compound & space group & system & method & remark & result \\
\hline
V_O in an a-HfO2 stack with W(110) electrodes on both sides and 6.2 excess O/nm² & - & in a-HfO2, 4.0 Å from the outermost atomic plane of the electrode at interface 1, coordinated by 4 Hf, 8.8×10¹³ cm⁻² & r2SCAN & one site in one model; only metastable here; includes a wider rearrangement of the stack; not checked against measurements & defect formation energy at the electrode Fermi level, referenced to O2 molecules 6.14 eV; scavenging energy for moving this site's O to an interstitial site inside the electrode (negative = favourable) 6.22 eV; energy cost of taking O from this site to the nearer interface (negative = energy gain) 2.13 eV \\
C at the Ir/TiN coincidence phase boundary with (111) planes facing each other and N-terminated TiN & - & one solute atom per 1.02 nm², with TiN strained 0.8% and 0.8% to fit a 16:13 surface-cell match at 13.9° rotation & RPBE & the same calculation in r2SCAN missed its lab check; an idealized interface, with no sites tried inside the TiN & Rice-Wang change in work of separation per solute atom, solute on the TiN fracture surface (negative if embrittling) -0.36 eV \\
free-standing SnO2(100) thin film (rutile, P42/mnm, 6 cation layers) & - & cell: 2×1, cell area: 30 Å², NH3 uptake: 1 per face per cell & r2SCAN+rVV10 & not checked against measurements & average cation Bader charge in cation layer 1 from the surface (averaged over both surfaces) 2.48 e; average cation Bader charge in cation layer 2 from the surface (averaged over both surfaces) 2.59 e; average cation Bader charge in cation layer 3 from the surface (averaged over both surfaces) 2.60 e \\
wurtzite-type AlN with scandium substituted on 20.8% of the cation sites & - & no applied stress, one quasirandom Al38Sc10N48 supercell, single-domain homogeneous reversal by way of the h-BN-type structure & r2SCAN+rVV10 & not checked against measurements & polarization switching barrier 139.7 meV per formula unit; energy of the polarization-reversed state with respect to the starting state, for a fixed dopant arrangement 2.2 meV per formula unit \\
a-SiO2 (4.1 OH/nm²) & - & full inhibitor layer of acetic acid (bound by AcOH + OH* → C2H3O2* + H2O), supercell area 1.45 nm², surface density 3.4 molecules per nm² & rev-vdW-DF2//r2SCAN+rVV10 & r2SCAN+rVV10 missed its lab check on layers' densities and losses; one patch of a glass that a learned potential made; the slab has a lower form & reaction energy per molecule, averaged over the layer 0.12 eV; ΔEr of re-attaching the weakest-held molecule 0.13 eV \\
amorphous mixed oxide of indium, gallium and zinc in the atomic proportions 5:1:6 & - & O atom (bonded to 1 In and 2 Zn at 1.91 to 2.08 Å), quenched structure 2, no defects & r2SCAN with semicore states & such values missed their lab check; a learned potential made the glass & ¹⁷O quadrupole coupling constant (C_Q) -3.18 MHz \\
V_O–S complex near the a-Al2O3/bixbyite In2O3(001) interface & - & distance from interface 1 into the amorphous Al2O3: 0.1 Å & TASK & one site in one model; the same calculation in HSE06 missed its lab check & EV-referenced ε(+2/0) of bixbyite In2O3 0.86 eV \\
wurtzite-type AlN with indium substituted on 16.7% of the cation sites & - & (0001) film, εxx = εyy = -2%, single SQS cell (Al40In8N48) & r2SCAN+rVV10 & - & CN_eff(Al) 4.0; mean bond length around Al 1.881 Å; CN_eff(In) 4.0; mean bond length around In 2.096 Å; CN_eff(N) 3.8; mean bond length around N 1.899 Å \\
Zn(C2H5)2F* + RuF4* → Ru(C2H5)F4* + Zn(C2H5)F* on Ru(0001) & - & - & harmonic transition-state theory on optB88-vdW//rev-vdW-DF2 & the same calculation in rev-vdW-DF2 missed its lab check on barriers; only an estimate, as no saddle converged & log10 of the forward rate constant in site⁻¹ s⁻¹ at 200 °C and unit coverages 6.9; log10 of the forward rate constant in site⁻¹ s⁻¹ at 300 °C and unit coverages 7.9; log10 of the forward rate constant in site⁻¹ s⁻¹ at 400 °C and unit coverages 8.6; log10 kb (s⁻¹ per site, unit coverages) at 300 °C 4.0 \\
otherwise H-covered Si(001)-2×1 & - & band of the Si-Cl stretch of Cl bonded to Si (one mode per cell) at the reacting site after the step SiH2Cl2(g) → SiH2Cl* + Cl* (at neighbouring atoms of two dimers in one row (bare Ge and bare Ge)), 2.4 nm² cell & r2SCAN+rVV10 & the product may have lower forms & average interatomic distance in the bonds that stretch 2.050 Å; interatomic force constant along the bond axis, from the Cartesian Hessian 15.3 eV/Å² \\
β-Si3N4 & P63/m & vacancy of N next to a vacancy of Si, on the N site with 3 Si neighbours at a mean 1.74 Å, net spin 0 μB at charge -1 and 1 μB at charge -2, in a metastable form at charge -2 & r2SCAN & one charge is never the lowest (negative U) & offset ΔQ of the potential energy curve minima for charge states -1 and -2 4.34 amu^½ Å; largest atomic displacement between the -1 and -2 charge states 0.97 Å \\
oxidation of the Si–Sn linkage in the SiGeSn model compound SiH2(OH)–SnH3 with AcOOH in H2O & - & 3 additional explicit water molecules, 1 M etchant, stepwise oxidation & LC-ωPBE-D3(BJ)/SMD//B3LYP-D4 & this method missed its lab check & Gibbs energy of activation at 25 °C taken as the largest increase from the reactants or any preceding minimum 77.6 kJ/mol; log10 k (Eyring, per bond, k in s⁻¹, 25 °C, 1 M etchant) -0.8 \\
hydrogen interstitial defect in a-Ga-Zn-O, Ga/Zn = 1/2 & - & independent structural model 7 with 156 atoms & r2SCAN + transition-state theory & a learned potential made the glass; the activation energy is too high, to judge by measurements & defect diffusivity at 100 °C in charge state +1, as log10(D in cm²/s) -19.7; defect diffusivity at 200 °C in charge state +1, as log10(D in cm²/s) -15.7; defect diffusivity at 300 °C in charge state +1, as log10(D in cm²/s) -13.2; defect diffusivity at 400 °C in charge state +1, as log10(D in cm²/s) -11.4 \\
gas-phase reaction TeH(nPr) → Te + C3H8 & - & - & transition-state theory on r2SCAN-D4//PBE0-D3(BJ) & not checked against measurements; the products need a change of spin & lg(k∞/s⁻¹) at T = 200 °C -4.0; lg(k∞/s⁻¹) at T = 300 °C -1.0; lg(k∞/s⁻¹) at T = 400 °C 1.1 \\
amorphous In-Ga-Zn oxide (In:Ga:Zn = 4:1:1) & - & In atom (bonded to 5 O; to 6 O without the defect; 2.43 Å from the defect) at an O vacancy holding one H (charge +1; as H on metal; the missing O was bonded to 2 In and 2 Ga; nearest metals Ga at 1.8 Å, Ga at 2.0 Å, In at 2.3 Å, In at 2.4 Å and Ga at 3.4 Å) & LAK on r2SCAN geometries & such values missed their lab check, which had only other elements; a learned potential made the glass & ¹¹⁵In NQCC (C_Q) 229 MHz \\
a-HfO2 (6.7 OH/nm²) & - & reaction O-H* + Hf(NMe2)4 → O-Hf(NMe2)3* + HNMe2 (Hf(NMe2)4 = tetrakis(dimethylamido)hafnium) at a full inhibitor layer of benzenethiol (bound by PhSH + OH* → C6H5S* + H2O; 4.2 per nm²), 1.19 nm² periodic slab model & rev-vdW-DF2//r2SCAN+rVV10 & not checked against measurements; a surface atom is drawn up, over an unknown barrier; one patch of a glass that a learned potential made & ΔE, separated reactants → adsorbed products 1.64 eV \\
a-Al2O3 (7.2 OH/nm²) & - & reaction OH* + triazole → C2H2N3* + H2O (triazole = 1,2,4-triazole), 1.11 nm² periodic slab model & r2SCAN+rVV10 & not checked against measurements; one patch of a glass that a learned potential made; other bonds change too; the slab has a lower form & ΔE, separated reactants → adsorbed products -0.66 eV; ΔEr for non-interacting reactants going to non-interacting products 0.06 eV; energy required to desorb the gaseous product 0.72 eV \\
5L MoS2 (AbA CaC AcA CaC AbA) & - & stacking sequence read from the bottom up, capital letters denote anions & HSE06-D3(BJ) on r2SCAN+rVV10 geometries & not checked against measurements & electrostatic potential step Δφ across the slab (vacuum above minus below) 0.0 mV; 2D sheet polarization normal to the plane (positive toward the top) 0.000 pC/m \\
the gas-phase silylation SiBr4 + Si2H6 → SiH3SiBr3 + SiH3Br & - & - & transition-state theory with Eckart tunneling on CCSD(T)//ωB97X-D3(BJ) & not checked against measurements; its basis overbinds saddles with such heavy atoms, so the barrier is probably too low & log10(k∞/cm³ molecule⁻¹ s⁻¹) at 100 °C -52.1; log10(k∞/cm³ molecule⁻¹ s⁻¹) at 200 °C -44.1; log10(k∞/cm³ molecule⁻¹ s⁻¹) at 300 °C -38.8; log10(k∞/cm³ molecule⁻¹ s⁻¹) at 400 °C -35.0 \\
(0001) surface of LaF3 & - & ligand transfer F* + In(CH3)3 → CH3* + InF(CH3)2, which hands CH3 to a top La atom (originally bonded to 9 F), in-plane supercell area: 1.33 nm2 & rev-vdW-DF2//r2SCAN+rVV10 & not checked against measurements & adsorption energy before reaction (negative if bound) -0.79 eV; energy change of reaction, separated reactants to products after desorption 1.62 eV \\
a-InGaZnO4 (6.9 OH/nm²) & - & reaction O-H* + SiCl4 → O-SiCl3* + HCl (first ligand exchange), computational cell spanning 1.16 nm^2 & r2SCAN+rVV10 & one patch of a glass that a learned potential made; charges from the smooth valence density & q_Bader(reacting O) at the TS -1.48 e; q_Bader(reacting H) at the TS 0.68 e; q_Bader(reacting Si) at the TS 2.94 e; q_Bader(reacting Cl) at the TS -0.70 e \\
cristobalite-like GeSe2 & I-42d & Cr on Ge's site & r2SCAN+rVV10 & - & shortest Cr–Se separation, defect charge -2 2.46 Å; distance of the Cr atom from the lattice site, charge -2 0.07 Å \\
decomposition of adsorbed cyclo[CH2CH2CH2CH2CH2CH] to adsorbed cyclo[CH2CH2CH2CH2CHCH] and adsorbed H on Si-terminated tetragonal MoSi2(112) & - & - & r2SCAN+rVV10//rev-vdW-DF2 & not checked against measurements & reaction energy at infinite separation of the adsorbed species 0.21 eV \\
an O vacancy with added S near the interface of amorphous SiO2 on amorphous InGaZnO4 (model 2) & - & 5.7 Å into the amorphous SiO2 from interface 1 & r2SCAN & one site in one model; not checked against measurements & energy gain on capture of a free S atom (positive if bound) without change of the charge state 0 3.78 eV; energy gain on capture of a free S atom (positive if bound), Fermi level at the a-InGaZnO4 valence band maximum 2.21 eV; detachment energy of sulfur as a free atom when the Fermi level lies at midgap of amorphous InGaZnO4 3.72 eV; dissociation energy for release of a free S atom, EF = E_CBM of a-InGaZnO4 3.78 eV \\